First-principles data

With r²SCAN+rVV10 on r²SCAN geometries, we obtain for (111) cleavage with F replacing Si atoms at the fracture plane in cubic cobalt disilicide (CoSi2) (Fm-3m) (fluorite-type structure, 2.05 F per nm² (1 per 4 primitive surface cells), charge-neutral cell, cleaved between atomic planes 1.53 Å apart, Si-terminated on both sides) (remark: not checked against measurements) a rigid ΔW_sep per F atom (doped minus pure crystal) of -1.79 eV, a σ_max of the rigid traction–separation curve (estimated at the r²SCAN peak position) of 26.7 GPa and an estimated change in peak cohesive stress (σ_max − σ_max,pure)/σ_max,pure at the r2SCAN peak-traction opening of -16.1 %.